Within r2SCAN meta-GGA, intermetallic ZrPtZn2 [Cmcm] is found to have an interband ε2 (3 eV) of 13 and an interband ε2 (5 eV) of 8.5.
Within r2SCAN meta-GGA, intermetallic Ba4ZnIn3 [P4/mmm] is found to have an interband ε2 (0.5 eV) of 46, an interband ε2 (0.75 eV) of 33, an interband ε2 (1 eV) of 22, an interband ε2 (1.25 eV) of 18, an interband ε2 (1.5 eV) of 21 and an interband ε2 (2 eV) of 14.
YBiS (yttrium bismuth sulfide) [P4/nmm] was studied in r2SCAN+rVV10, where its interband ε2 (0.5 eV) equals 9.1, its interband ε2 (0.75 eV) equals 2.2, its interband ε2 (1 eV) equals 1.0, its interband ε2 (1.25 eV) equals 0.52, its interband ε2 (1.5 eV) equals 0.37 and its interband ε2 (2 eV) equals 0.63.
Within r2SCAN meta-GGA, intermetallic V2MoRh3 [P4/mmm] is found to have an interband ε2 (0.5 eV) of 51, an interband ε2 (0.75 eV) of 33, an interband ε2 (1 eV) of 30, an interband ε2 (1.25 eV) of 37, an interband ε2 (1.5 eV) of 40 and an interband ε2 (2 eV) of 45.
intermetallic CeMg [P4/mmm] was studied in r2SCAN meta-GGA, where its interband ε2 (3 eV) equals 10 and its interband ε2 (5 eV) equals 4.3.
Within r2SCAN meta-GGA, intermetallic Ca2Au5Sn [I4mm] is found to have an interband ε2 (3 eV) of 4.7 and an interband ε2 (5 eV) of 4.7.
Sr3MgO (strontium magnesium oxide) [Pm-3m] was studied in r2SCAN+rVV10, where its interband ε2 (3 eV) equals 5.8 and its interband ε2 (5 eV) equals 2.0.
Within r2SCAN meta-GGA, intermetallic Zr2TiBi [P4/mmm] is found to have an interband ε2 (0.5 eV) of 44, an interband ε2 (0.75 eV) of 28, an interband ε2 (1 eV) of 25, an interband ε2 (1.25 eV) of 27, an interband ε2 (1.5 eV) of 27 and an interband ε2 (2 eV) of 22.
Within r2SCAN meta-GGA, intermetallic PtCu4Au [Immm] is found to have an interband ε2 (0.5 eV) of 14, an interband ε2 (0.75 eV) of 24, an interband ε2 (1 eV) of 23, an interband ε2 (1.25 eV) of 25, an interband ε2 (1.5 eV) of 29 and an interband ε2 (2 eV) of 22.
Within r2SCAN+U, MnF3 (manganese fluoride) [Pm-3m] is found to have an interband ε2 (0.5 eV) of 2.7, an interband ε2 (0.75 eV) of 3.0, an interband ε2 (1 eV) of 3.7, an interband ε2 (1.25 eV) of 4.4, an interband ε2 (1.5 eV) of 4.1 and an interband ε2 (2 eV) of 1.6.
ScMgPt2 [Fm-3m] was studied in r2SCAN meta-GGA, where its interband ε2 (0.5 eV) equals 73, its interband ε2 (0.75 eV) equals 19, its interband ε2 (1 eV) equals 7.5, its interband ε2 (1.25 eV) equals 5.9, its interband ε2 (1.5 eV) equals 6.2 and its interband ε2 (2 eV) equals 3.9.
Within r2SCAN meta-GGA, intermetallic ScSn [Pnma] is found to have an interband ε2 (0.5 eV) of 26, an interband ε2 (0.75 eV) of 42, an interband ε2 (1 eV) of 22, an interband ε2 (1.25 eV) of 14, an interband ε2 (1.5 eV) of 16 and an interband ε2 (2 eV) of 17.
ScCoNiSi2 (scandium cobalt nickel silicide) [I-4m2] was studied in r2SCAN meta-GGA, where its interband ε2 (3 eV) equals 13 and its interband ε2 (5 eV) equals 7.9.
Within r2SCAN meta-GGA, intermetallic LaNiPdGa2 [P4/nmm] is found to have an interband ε2 (0.5 eV) of 98, an interband ε2 (0.75 eV) of 60, an interband ε2 (1 eV) of 35, an interband ε2 (1.25 eV) of 23, an interband ε2 (1.5 eV) of 15 and an interband ε2 (2 eV) of 15.
Within r2SCAN meta-GGA, intermetallic YbPdGa2 [Cmcm] is found to have an interband ε2 (0.5 eV) of 95, an interband ε2 (0.75 eV) of 58, an interband ε2 (1 eV) of 29, an interband ε2 (1.25 eV) of 24, an interband ε2 (1.5 eV) of 21 and an interband ε2 (2 eV) of 16.
Within r2SCAN meta-GGA, intermetallic YMg5 [P-62m] is found to have an interband ε2 (0.5 eV) of 95, an interband ε2 (0.75 eV) of 71, an interband ε2 (1 eV) of 46, an interband ε2 (1.25 eV) of 37, an interband ε2 (1.5 eV) of 30 and an interband ε2 (2 eV) of 22.
Zn4Ga7Al [P-3m1] was studied in r2SCAN meta-GGA, where its interband ε2 (3 eV) equals 12 and its interband ε2 (5 eV) equals 1.7.
Within r2SCAN meta-GGA, TiFeRhPt [I-4m2] is found to have an interband ε2 (0.5 eV) of 31, an interband ε2 (0.75 eV) of 17, an interband ε2 (1 eV) of 16, an interband ε2 (1.25 eV) of 30, an interband ε2 (1.5 eV) of 31 and an interband ε2 (2 eV) of 38.
Within r2SCAN+rVV10, SrLa2GaN [P4/mmm] is found to have an interband ε2 (3 eV) of 7.8 and an interband ε2 (5 eV) of 5.8.
Within r2SCAN meta-GGA, intermetallic Mg3Rh2Pt [Cmmm] is found to have an interband ε2 (0.5 eV) of 62, an interband ε2 (0.75 eV) of 30, an interband ε2 (1 eV) of 21, an interband ε2 (1.25 eV) of 16, an interband ε2 (1.5 eV) of 16 and an interband ε2 (2 eV) of 16.
Within r2SCAN+rVV10, SrRhBi [Pnma] is found to have an interband ε2 (0.5 eV) of 70, an interband ε2 (0.75 eV) of 41, an interband ε2 (1 eV) of 25, an interband ε2 (1.25 eV) of 15, an interband ε2 (1.5 eV) of 9.2 and an interband ε2 (2 eV) of 7.7.
intermetallic Sc4Ir3Ag [P4/mmm] was studied in r2SCAN meta-GGA, where its interband ε2 (3 eV) equals 7.9 and its interband ε2 (5 eV) equals 15.
intermetallic Ba2Zn4In3Sn [P-4m2] was studied in r2SCAN meta-GGA, where its interband ε2 (3 eV) equals 14 and its interband ε2 (5 eV) equals 5.1.
intermetallic LaMgRu [C2/m] was studied in r2SCAN meta-GGA, where its interband ε2 (3 eV) equals 15 and its interband ε2 (5 eV) equals 5.9.
CrMnFeSi (chromium manganese iron silicide) [F-43m] was studied in r2SCAN meta-GGA, where its interband ε2 (3 eV) equals 36 and its interband ε2 (5 eV) equals 8.0.
intermetallic Ca2IrAl3 [R-3m] was studied in r2SCAN meta-GGA, where its interband ε2 (0.5 eV) equals 75, its interband ε2 (0.75 eV) equals 39, its interband ε2 (1 eV) equals 28, its interband ε2 (1.25 eV) equals 30, its interband ε2 (1.5 eV) equals 22 and its interband ε2 (2 eV) equals 13.
intermetallic CaRh2Al3 [Cmcm] was studied in r2SCAN meta-GGA, where its interband ε2 (3 eV) equals 6.8 and its interband ε2 (5 eV) equals 7.2.
CaSc3Se4 (calcium scandium selenide) [Cmmm] was studied in r2SCAN meta-GGA, where its interband ε2 (3 eV) equals 1.2 and its interband ε2 (5 eV) equals 7.7.
Within r2SCAN meta-GGA, ScRhPtGa [I-4m2] is found to have an interband ε2 (0.5 eV) of 21, an interband ε2 (0.75 eV) of 18, an interband ε2 (1 eV) of 17, an interband ε2 (1.25 eV) of 16, an interband ε2 (1.5 eV) of 19 and an interband ε2 (2 eV) of 19.
Within r2SCAN meta-GGA, intermetallic LaFeAl9 [P63/mmc] is found to have an interband ε2 (0.5 eV) of 85, an interband ε2 (0.75 eV) of 67, an interband ε2 (1 eV) of 58, an interband ε2 (1.25 eV) of 48, an interband ε2 (1.5 eV) of 44 and an interband ε2 (2 eV) of 31.
intermetallic Ti2RuCu [P4/mmm] was studied in r2SCAN meta-GGA, where its interband ε2 (0.5 eV) equals 48, its interband ε2 (0.75 eV) equals 26, its interband ε2 (1 eV) equals 29, its interband ε2 (1.25 eV) equals 28, its interband ε2 (1.5 eV) equals 22 and its interband ε2 (2 eV) equals 21.
Within r2SCAN meta-GGA, Cu10ZnAl6 [P-31m] is found to have an interband ε2 (0.5 eV) of 154, an interband ε2 (0.75 eV) of 46, an interband ε2 (1 eV) of 21, an interband ε2 (1.25 eV) of 15, an interband ε2 (1.5 eV) of 18 and an interband ε2 (2 eV) of 19.